Calculated properties

gaseous SnEt⁺, cation of: ethyltin by ωB97M-V//ωB97X-D3(BJ) → ground-state spin multiplicity 1
gaseous FeH(CO)⁻, anion of: carbonylhydridoiron by ωB97M-V//ωB97X-D3(BJ) (remark: spin-contaminated) → ground-state spin multiplicity 3
gaseous IrOCl⁺, cation of: chlorooxoiridium by ωB97M-V//ωB97X-D3(BJ) → ground-state spin multiplicity 2
gaseous Co(SiH3)⁻, anion of: (silyl)cobalt by ωB97M-V//ωB97X-D3(BJ) (remark: a ground state's spin is unsure) → ground-state spin multiplicity 4
gaseous MoCp2H2 by ωB97M-V//PBE0-D3(BJ) → ground-state spin multiplicity 1
gaseous Re(OH)4⁻, anion of: tetrahydroxorhenium by ωB97M-V//ωB97X-D3(BJ) (remark: a ground state's spin is unsure) → ground-state spin multiplicity 3
gaseous ScH⁻, anion of: scandium monohydride by ωB97M-V//ωB97X-D3(BJ) → ground-state spin multiplicity 2
gaseous TiCpMe⁻, anion of: (cyclopentadienyl)(methyl)titanium by ωB97M-V//ωB97X-D3(BJ) (remark: a ground state's spin is unsure; more diffuse functions might bind the anion more) → ground-state spin multiplicity 4
gaseous Ir(Me-amd)(C2H4)2⁺, cation of: (N,N'-dimethylacetamidinato)bis(ethylene)iridium by ωB97M-V//ωB97X-D3(BJ) → ground-state spin multiplicity 2
gaseous NiH(NH2)Cl2 by ωB97M-V//ωB97X-V (remark: spin-contaminated; a species has a lower, rearranged form) → ground-state spin multiplicity 1
gaseous FeF(CO), name: carbonylfluoroiron by ωB97M-V//ωB97X-D3(BJ) → ground-state spin multiplicity 4
gaseous IrCl2I by ωB97M-V//ωB97X-D3(BJ) → ground-state spin multiplicity 3
gaseous CrO2 by ωB97M-V//PBE0-D3(BJ) → ground-state spin multiplicity 3
gaseous Ba(OH)⁻, anion of: hydroxobarium by ωB97M-V//ωB97X-D3(BJ) → ground-state spin multiplicity 1
gaseous TaO(OMe), name: methoxooxotantalum by ωB97M-V//ωB97X-D3(BJ) (remark: spin-contaminated) → ground-state spin multiplicity 1
gaseous Mo(C4H6)(CO)⁺, cation of: (butadiene)(carbonyl)molybdenum by ωB97M-V//ωB97X-D3(BJ) (remark: a ground state's spin is unsure) → ground-state spin multiplicity 2
gaseous Zn(OMe)⁺, cation of: methoxozinc by ωB97M-V//ωB97X-D3(BJ) (remark: the ion is at best metastable) → ground-state spin multiplicity 1
gaseous WF2⁺, cation of: tungsten difluoride by ωB97M-V//ωB97X-D3(BJ) → ground-state spin multiplicity 4
gaseous RuCpEt⁺, cation of: (cyclopentadienyl)(ethyl)ruthenium by ωB97M-V//ωB97X-D3(BJ) → ground-state spin multiplicity 2
gaseous YBr2⁻, anion of: yttrium dibromide by ωB97M-V//ωB97X-D3(BJ) → ground-state spin multiplicity 1
gaseous AsH(OH)⁻, anion of: hydrido(hydroxo)arsenic by ωB97M-V//ωB97X-D3(BJ) → ground-state spin multiplicity 1
gaseous B(SiH3)2⁻, anion of: bis(silyl)boron by ωB97M-V//ωB97X-D3(BJ) → ground-state spin multiplicity 3
gaseous Ru(CO)(PH3)⁺, cation of: carbonyl(phosphine)ruthenium by ωB97M-V//ωB97X-D3(BJ) → ground-state spin multiplicity 2
gaseous Ta(OMe)⁺, cation of: methoxotantalum by ωB97M-V//ωB97X-D3(BJ) (remark: a ground state's spin is unsure) → ground-state spin multiplicity 4